DFT results

According to HSE06 hybrid DFT, Mg4AlSn in P4/mmm has a N(E) within ~0.2 eV of E<sub>F</sub> of 0.292 states/eV per atom.

At the HISS level, Ni<sub>2</sub>HfSi<sub>2</sub> in I4/mmm, No. 139 (cell parameters taken from TiNi<sub>2</sub>Si<sub>2</sub>) shows a N(E) within ~0.2 eV of E<sub>F</sub> of 0.351 states/eV per atom.

According to HISS, Pd<sub>5</sub>Mn in P-62m, No. 189 (sheared by +6.75% between the [1-100] and [11-20] axes) (remark: not the ground state) has a N(E) within ~0.2 eV of E<sub>F</sub> of 0.404 states/eV per atom, a spin polarization near the Fermi level of -53.35 %, a largest local spin magnetic moment μ<sub>spin</sub> of 4.547 Bohr magnetons, an E<sub>strained</sub> − E<sub>unstrained</sub> of 10.37 meV/atom and a stress in shear of 3.362 GPa.

According to r2SCAN meta-GGA, SrSn5 in P6/mmm (remark: doubtful) has a N(E) within ~0.2 eV of E<sub>F</sub> of 0.459 states/eV per atom.

At the HISS level, LaPt2Al2B in P4/mmm shows a N(E) within ~0.2 eV of E<sub>F</sub> of 0.410 states/eV per atom.

According to r2SCAN meta-GGA, ZnRuBa<sub>2</sub>N in P4/mmm, No. 123 has a N(E) within ~0.2 eV of E<sub>F</sub> of 0.539 states/eV per atom, a modulus of rigidity (Hill average) of 29.75 GPa, an E<sub>Hill</sub> of 76.50 GPa, an elastic constant C<sub>11</sub> of 97.78 GPa, an elastic constant C<sub>12</sub> of 14.88 GPa and an elastic constant C<sub>13</sub> of 25.17 GPa.

At the HSE12s level, WCo in Pm-3m, No. 221 (remark: not the ground state) shows a N(E) within ~0.2 eV of E<sub>F</sub> of 0.467 states/eV per atom, a spin polarization near the Fermi level of 2.02 % and a largest local spin magnetic moment μ<sub>spin</sub> of 2.138 Bohr magnetons.

At the MS-PBEl level, γ''-Ni<sub>3</sub>Nb in I4/mmm, No. 139 (+1% [001] uniaxial strain) shows a N(E) within ~0.2 eV of E<sub>F</sub> of 0.413 states/eV per atom, a mean Fermi speed of 4.099 10⁵ m/s, an E<sub>strained</sub> − E<sub>unstrained</sub> of 0.924 meV/atom and a tension-positive uniaxial stress of 2.447 GPa.

At the BEEF-vdW level, Mo2PtNi in Pmm2 (on the lattice of Mo2PtAg) shows a N(E) within ~0.2 eV of E<sub>F</sub> of 0.972 states/eV per atom and a mean Fermi speed of 2.948 10⁵ m/s.

At the DFT-LDA level, Ti2S in P-3m1 (on the lattice of Hf2S) shows a N(E) within ~0.2 eV of E<sub>F</sub> of 0.707 states/eV per atom and a mean Fermi speed of 1.964 10⁵ m/s.

According to MVS, NiCuLaGe<sub>2</sub> in I-4m2, No. 119 (cell parameters taken from LaCuAuGe<sub>2</sub>) has a N(E) within ~0.2 eV of E<sub>F</sub> of 0.501 states/eV per atom.

At the MS0 level, AuTa in P4/mmm, No. 123 (cell parameters taken from TaPt) shows a N(E) within ~0.2 eV of E<sub>F</sub> of 0.639 states/eV per atom and a mean Fermi speed of 6.650 10⁵ m/s.

At the r2SCAN meta-GGA level, GaScY<sub>2</sub>N in P4/mmm, No. 123 shows a N(E) within ~0.2 eV of E<sub>F</sub> of 0.440 states/eV per atom, an isotropically averaged Drude plasma energy of 3.113 eV, a bare in-plane plasma frequency ω<sub>p</sub>,ab of 3.136 eV, an ω<sub>p</sub> ∥ c of 3.068 eV, a directionally averaged resistivity–mean free path product of 20.99 10⁻¹⁶ Ω m² and a resistivity–mean free path product in the basal plane of 20.87 10⁻¹⁶ Ω m².

At the DFT-LDA level, hexagonal ZrP in P63/mmc shows a N(E) within ~0.2 eV of E<sub>F</sub> of 0.272 states/eV per atom.

At the rev-vdW-DF2 level, W<sub>3</sub>Hf<sub>3</sub>Ge<sub>2</sub>Si in P-62m, No. 189 shows a N(E) within ~0.2 eV of E<sub>F</sub> of 0.942 states/eV per atom.

According to OFR2, TiCuAl2 in P4/mmm (on the lattice of ScCuAl2) has a N(E) within ~0.2 eV of E<sub>F</sub> of 0.533 states/eV per atom and a mean Fermi speed of 4.239 10⁵ m/s.

According to r2SCAN meta-GGA, AlGaIr<sub>2</sub> in P4/mmm, No. 123 has a N(E) within ~0.2 eV of E<sub>F</sub> of 0.342 states/eV per atom, a mean Fermi speed of 3.608 10⁵ m/s, an isotropically averaged Drude plasma energy of 4.614 eV, a bare in-plane plasma frequency ω<sub>p</sub>,ab of 4.748 eV, an ω<sub>p</sub> ∥ c of 4.336 eV and a directionally averaged resistivity–mean free path product of 20.28 10⁻¹⁶ Ω m².

At the rVV10 level, NbTiS<sub>3</sub>Se in Cm, No. 8 shows a N(E) within ~0.2 eV of E<sub>F</sub> of 0.491 states/eV per atom.

According to BLYP, Sc2HfPt2 in P-3m1 has a N(E) within ~0.2 eV of E<sub>F</sub> of 0.632 states/eV per atom.

According to HSE12+SOC, Zn<sub>2</sub>Pt in I4/mmm, No. 139 has a N(E) within ~0.2 eV of E<sub>F</sub> of 0.296 states/eV per atom and a mean Fermi speed of 8.284 10⁵ m/s.

According to HSE12+SOC, GaZnMg<sub>4</sub> in P4/mmm, No. 123 (remark: doubtful) has a N(E) within ~0.2 eV of E<sub>F</sub> of 0.235 states/eV per atom.

At the PBEsol+SOC level, Co4Al3Sn in P4/mmm shows a N(E) within ~0.2 eV of E<sub>F</sub> of 0.549 states/eV per atom.

According to DFT-LDA, MnTeF in P3m1 (remark: not the ground state) has a N(E) within ~0.2 eV of E<sub>F</sub> of 0.382 states/eV per atom, a mean Fermi speed of 4.953 10⁵ m/s, a spin polarization near the Fermi level of 45.35 %, a largest local spin magnetic moment μ<sub>spin</sub> of 3.792 Bohr magnetons, a modulus of rigidity (Hill average) of 12.49 GPa and an E<sub>Hill</sub> of 34.67 GPa.

According to GGA-PBEsol, V<sub>3</sub>HfP<sub>2</sub> in I4mm, No. 107 (biaxially strained by -0.75% in the (110) plane) has a N(E) within ~0.2 eV of E<sub>F</sub> of 0.784 states/eV per atom, an E<sub>strained</sub> − E<sub>unstrained</sub> of 2.332 meV/atom and a half-trace of the in-plane stress tensor (compression negative) of -3.722 GPa.

At the HSE06 hybrid DFT level, beta-AuTi<sub>3</sub> shows a N(E) within ~0.2 eV of E<sub>F</sub> of 0.626 states/eV per atom.

According to optB86b-vdW, InCuSi<sub>2</sub>O<sub>6</sub> in R32, No. 155 has a N(E) within ~0.2 eV of E<sub>F</sub> of 0.459 states/eV per atom.

According to r2SCAN+SOC, rhodium monosilicide in P2<sub>1</sub>/c, No. 14 has a N(E) within ~0.2 eV of E<sub>F</sub> of 0.089 states/eV per atom.

At the rVV10 level, Sc<sub>4</sub>C<sub>2</sub>SSe in P-6m2, No. 187 shows a N(E) within ~0.2 eV of E<sub>F</sub> of 0.093 states/eV per atom.

According to r2SCAN meta-GGA, Mo<sub>2</sub>W<sub>2</sub>ZrC<sub>5</sub> in P3m1, No. 156 has a N(E) within ~0.2 eV of E<sub>F</sub> of 0.354 states/eV per atom.

At the GGA-PBEsol level, CoIn2 in I4/mcm (remark: doubtful) shows a N(E) within ~0.2 eV of E<sub>F</sub> of 0.733 states/eV per atom.

At the r2SCAN+SOC level, AlCu in P2/m, No. 10 shows a N(E) within ~0.2 eV of E<sub>F</sub> of 0.302 states/eV per atom.

At the r2SCAN+rVV10 level, InLaC in P4/nmm, No. 129 (cell parameters taken from LaInO) (remark: doubtful) shows a N(E) within ~0.2 eV of E<sub>F</sub> of 0.785 states/eV per atom.